First-principles data

Q: What does r2SCAN give for Zr$_{3}$InC$_{2}$ MAX phase?
A: The magnetic moment is 0.0 μB/atom.

Task: estimate the r2SCAN result for Ag4Mo5O17 (space group P-1).
Answer: free path beyond which half of the heat is carried at 300 K by the Boltzmann equation in r2SCAN 9.5 nm and share of the heat-carrying phonons' scattering that is by four-phonon collisions at 300 K by the Boltzmann equation in r2SCAN 14.7 %